DFT results

Formula & Symmetry & Functional & Slack-model lattice thermal conductivity κ$_L$ at 300 K [W m⁻¹ K⁻¹] & lab value \\
\hline
chalcopyrite copper indium telluride & - & Slack's formula on r²SCAN+rVV10's elastic constants & 2.0 & thermal conductivity = 4.9 W/(m K) (chalcopyrite, 300 K) \\
cesium magnesium oxide (Cs$_6$MgO$_4$) & P6$_3$mc & Slack's formula on r²SCAN+rVV10's elastic constants & 0.1 & - \\
Zn$_4$Cr$_3$Sb(P$_2$O$_7$)$_4$ & P1 & Slack's formula on r²SCAN+U's elastic constants & 1.4 & - \\
Mg$_8$Sn$_8$Sb$_{15}$P & C2 & Slack's formula on r²SCAN's elastic constants & 0.9 & - \\
indium gallium oxide (In$_3$GaO$_6$) & R$\bar{3}$ & Slack's formula on r²SCAN's elastic constants & 4.3 & - \\
Sr$_{16}$Co$_7$InNb$_8$O$_{48}$ & Fm$\bar{3}$m & Slack's formula on r²SCAN+U's elastic constants & 6.3 & - \\
antifluorite Mg2Ge & Fm-3m & Slack's formula on r²SCAN's elastic constants & 48.4 & thermal conductivity = 0.0628 W/(cm K) \\
zircon-type scandium vanadate & - & Slack's formula on r²SCAN's elastic constants & 2.8 & - \\
In8ZrSi7O28 & Cm & Slack's formula on r²SCAN's elastic constants & 2.2 & - \\
copper gallium aluminum telluride (Cu$_2$GaAlTe$_4$) & I$\bar{4}$ & Slack's formula on r²SCAN+rVV10's elastic constants & 3.4 & - \\
FeAsTe & P21/c & Slack's formula on r²SCAN's elastic constants & 29.1 & - \\